Simulation summary

| crystal | symmetry | system | theory | remark | result |
|---|---|---|---|---|---|
| wurtzite AlN with Zn on 16.7% of the cation sites and Hf on 16.7% of the cation sites | - | stress-free, one quasi-random Al32Zn8Hf8N48 cell | DFT-PBEsol | not checked against measurements | a lattice parameter 3.219 Å; unit-cell edge c 5.054 Å |
| surface reaction CH3C(CH)CHC(CH3)CH2O_ads → CH3C(C)CHC(CH3)CH2O_ads + H_ads on single-crystal Ru(10-11) | - | - | rev-vdW-DF2 | not checked against measurements | reaction energy with each species adsorbed separately -0.50 eV |
| O dopant on the N sublattice at the (21-30)-plane 180° domain wall in wurtzite AlN | - | IDB*-type boundary kinked every 2½ cells, advancing by displacement of its kinks, defect in the +1 charge state, 123 Å² of wall per defect | r2SCAN+rVV10 | - | shortest O bond length at the most stable site at the domain wall 1.91 Å; O Bader charge at the energetically favoured wall site -1.79 e; shortest O bond length in the preferred domain 1.95 Å; Bader charge on O in the energetically favoured domain -1.80 e |
| gas-phase dissociative ionization e⁻ + SiH2(OMe) → SiH2⁺ + OCH3 + 2 e⁻ | - | - | r2SCAN-D4//ωB97X-D3(BJ) | not checked against measurements | thermochemical threshold Eth(0 K) 12.70 eV |
| Ge | #227 | ordered alloy with Si substituting for 1 of 8 Ge atoms, charge-neutral Ge7Si cell with P-43m symmetry, under [111] uniaxial tensile stress, remaining stresses zero | DFT-r2SCAN | on a coarse k-mesh that may miss the band edges | HOMO–LUMO gap at the maximum r2SCAN stress (zero if the dopant introduces carriers) 0.00 eV |
| amorphous SiC:H dielectric whose H atomic fraction is 42% (represented by Si40C44H60) | - | one CO molecule | r2SCAN on r2SCAN+rVV10 geometries | not checked against measurements; the glass is a bond-switching model; for the intact gas, which may also react with the glass | E(host + gas) − E(host) − E(free gas) at the most stable site (median of 5 cells) 0.18 eV |
| cubic diamond (C) | - | vanadium on a lattice site | DD-RSH-CAM | this method missed its lab check on levels | ZPL energy for hole capture by the -1 charge state 3.05 eV; dFC (hole capture, initial charge state -1) 0.08 eV; average phonon energy for hole capture in charge state -1 116 meV; Huang–Rhys factor S (lower bound, hole capture, q = -1) 0.7; classical hole capture barrier (q = -1) 27.35 eV; PL peak position for radiative hole capture by the -1 charge state 2.96 eV |
| splitting of SiClCH3* into CH3* and SiCl* on the Mo3Si(110) surface with silicon as the outermost layer | - | - | rev-vdW-DF2 | this method missed its lab check | energy barrier for the surface reaction from the adsorbed initial state 1.24 eV |
| aqueous Si-N scission of SiF3-NHSiH3 (SiN cluster model) by 2 HF | - | associative route in 1 M pre-associated etchant with 3 extra explicit solvent waters | ωB97M-V/SMD//B3LYP-D4 | this method missed its lab check | ΔE(IM3, adduct) relative to separated reactants -151.7 kJ/mol; electronic energy of the exit-channel complex relative to the separated-reactant asymptote -144.4 kJ/mol |
| free-standing 2H-MoS2 monolayer with Sn at the S site | - | - | r2SCAN+rVV10 | a lower bound, as the guest's own compounds aren't counted; not checked against measurements | neutral-state formation energy at Mo-rich chemical potentials, with alpha-phase tin as the Sn source 1.60 eV; neutral-state formation energy at S-rich chemical potentials, with alpha-phase tin as the Sn source 2.99 eV |
| non-crystalline In-Zn oxide of metal composition In:Zn = 1:1 | - | O atom (bonded to 3 In and 1 Zn; 3.05 Å from the defect) at an O vacancy holding one H (charge +1; as H on metal; the missing O was bonded to 1 In and 3 Zn; nearest metals Zn at 1.9 Å, Zn at 2.0 Å, Zn at 2.1 Å, Zn at 2.7 Å and In at 3.0 Å) | DFT-r2SCAN | such values missed their lab check; a learned potential made the glass; includes a lasting rearrangement of the glass; the sign means little, as η is near 1 | ¹⁷O quadrupole coupling constant (C_Q) -2.14 MHz; η (EFG) 0.91 |
| the gas-phase dissociation BFCl⁻ → BCl + F⁻ | - | - | ωB97M-V//ωB97X-D3(BJ) | not checked against measurements | dissociation energy D_0 3.43 eV |